First-principles data

| Formula | Symmetry | System | Functional | Remark | Result |
|---|---|---|---|---|---|
| N on O's site in amorphous InGaZnO4 of low density (4.75 g/cm³) | - | at an O site originally bonded to Ga at 1.80 Å, Zn at 1.91 Å, Zn at 2.10 Å | r2SCAN | a learned potential made the glass; not checked against measurements, and a related check on crystals missed; a single hole may be bound too weakly; one site in one model | effective correlation energy U 1.10 eV |
| amorphous In-Ga-O with In:Ga = 1:1 | - | In atom (bonded to 6 O; 2.53 Å from the defect) at interstitial H (charge +1; as a hydroxyl; nearest metals Ga at 2.4 Å, Ga at 2.5 Å, In at 2.5 Å, In at 2.6 Å and Ga at 3.1 Å) | r2SCAN | not checked against measurements; a learned potential made the glass; without the cell's charged background, about 0.2 eV higher per unit of positive charge; with the core hole its sign may differ | initial-state In 1s binding-energy shift (relative to its element's mean in the defect-free film) -0.09 eV; initial-state In 1s binding-energy shift (relative to the same atom without the defect) 0.20 eV |
| amorphous HfO2 with 6.7×10¹⁴ OH/cm² | - | reaction O-H* + Hf(NEtMe)4 → O-Hf(NEtMe)3* + HNEtMe (Hf(NEtMe)4 = tetrakis(ethylmethylamido)hafnium) at a full inhibitor layer of butanethiol (bound by BuSH + OH* → C4H9S* + H2O; 3.3 per nm²), less one molecule per cell,, simulation cell cross-section 1.19 nm² | rev-vdW-DF2//r2SCAN+rVV10 | not checked against measurements; one patch of a glass that a learned potential made | transition-state energy (relative to the separated reactants) -0.75 eV; activation barrier (from the adsorbed state) 0.27 eV; shift of the transition-state energy by the inhibitor (inhibited less uninhibited surface, each at its best site) 1.01 eV; reaction energy (from the separated reactants to the adsorbed products) -1.39 eV; reaction energy (from the separated reactants to the separated products) -1.26 eV |
| interstitial Cl in amorphous In-Ga-Zn-O with an In:Ga:Zn atomic ratio of 5:1:6 | - | at a site where it rests at charge -1 as a chloride ion, with Cl bonded to Zn at 2.31 Å, Zn at 2.37 Å, In at 2.98 Å, Fermi level at the conduction band minimum, against ½Cl2 | DD-PBE0 | a learned potential made the glass; not checked against measurements; one site in one model | formation energy (charge -1) -1.02 eV |
| interstitial O in amorphous In-Ga-Zn-O with an In:Ga:Zn atomic ratio of 4:1:1 | - | site that forms a peroxide in charge state 0, with O–In bond lengths of 2.15 and 2.37 Å for one O and 2.15, 2.28 and 2.38 Å for the other | r2SCAN | a learned potential made the glass; not checked against measurements, and a related check on crystals missed; a single hole may be bound too weakly; one site in one model | effective correlation energy U -0.58 eV |
| electron-impact fragmentation of PbO2 gas into the cation PbO⁺ and the atomic anion O⁻ | - | - | ωB97M-V//ωB97X-D3(BJ) | not checked against measurements; unsure, as CCSD(T) disagrees | thermochemical threshold energy at 0 K 9.08 eV |
| one W adatom on H/Si(100)-(2×1) with H–Si–Si–H dimers | - | allowing chemical reaction with the surface | r2SCAN+rVV10 | this method missed its lab check; an atom lies within the surface; it reacts with the surface, and a lower structure may well be missing | binding energy against the free atom (positive if bound) 3.97 eV |
| NiAl | Pm-3m | W on Ni's site at the antiphase boundary on (112), with a shift of 1/2[11-1] | r2SCAN | not checked against measurements; may be too low, as whole planes slid | segregation energy (on the site nearest the fault plane, negative if bound) -0.751 eV |